Calculated properties

MgCo$_{5}$Zn$_{7}$ (Imm2) was studied in r²SCAN with spin–orbit coupling, where its magneto-crystalline anisotropy energy density K$_{MCA}$ equals 1.21 MJ/m³, its E$_{MAE}$ equals 0.26 meV per magnetic atom, its anisotropy field equals 6.3 T, its dimensionless magnetic hardness (κ) equals 2.57, its theoretical (BH)_max equals 46 kJ/m³ and its spin magnetization μ₀M equals 0.48 T.